Calculated properties

formula, space group, system, theory, result
Pd4SbAs, Cmc21, 121Sb Mössbauer spectrum, r2SCAN meta-GGA, Sb Mössbauer isomer shift with respect to InSb 1.37 mm/s; Sb quadrupole coupling constant -6.44 mm/s; main component Vzz of the EFG tensor at Sb 14.7 ×10²¹ V/m²; (Vxx − Vyy)/Vzz at the Sb site 0.15
Pd4Au3Zn, I4/mmm, -, r2SCAN meta-GGA, interband ε2 at 3 eV 10; interband ε2 at 5 eV 5.1
monoclinic Al4SiO8, C2/m, -, r2SCAN meta-GGA, effective mass of electrons along the crystallographic b axis 0.39 m_e; effective mass mn* for electrons 6° away from [10−1] 0.42 m_e; effective mass mn* for electrons 12° away from [101] 0.46 m_e
cubic Zr3Ta3N, Fd-3m, -, r2SCAN meta-GGA, enthalpy of formation -0.51 eV/atom